HISS run on gallium on the silicon site near the interface of SiO2 on polar-face Al0.25Ga0.75N, 5.8 Å into the amorphous SiO2 from interface 2, the N face, (000-1), of Al0.25Ga0.75N against SiO2, at a site bonded to 4 O (remark: one site in one model; shallow levels aren't counted; includes a wider rearrangement of the stack) finished: stable charge with the Fermi level at the VBM of Al0.25Ga0.75N = 2 e, stable charge with the Fermi level at the CBM of Al0.25Ga0.75N = -1 e
r2SCAN meta-GGA run on interfacial N dangling bond backed by two Si and one Ga, with F added, in Si3N4 on the polar faces of Al0.25Ga0.75N, 1.4 Å into the amorphous Si3N4 from interface 1, the metal face, (0001), of Al0.25Ga0.75N against Si3N4 (remark: one site in one model; shallow levels aren't counted; a lower structure may be missing; the passivant doesn't stay bonded at the defect; the defect moves or rebonds away from this site; a nearby site is lower; a lower state of another sort isn't counted; the carrier is trapped on other atoms nearby) finished: stable charge with the Fermi level at the VBM of Al0.25Ga0.75N = 1 e, stable charge with the Fermi level at the CBM of Al0.25Ga0.75N = -2 e
r2SCAN meta-GGA run on interstitial H near the Al2O3/Al0.25Ga0.75N(0001) interface, 2.4 Å into the Al0.25Ga0.75N from interface 2, the N face, (000-1), of Al0.25Ga0.75N against Al2O3, bonded to 1 N at charge +1, bonded to 2 Al + 1 Ga at charge -1 (remark: one site in one model; shallow levels aren't counted) finished: stable charge with the Fermi level at the VBM of Al0.25Ga0.75N = 1 e, stable charge with the Fermi level at the CBM of Al0.25Ga0.75N = -1 e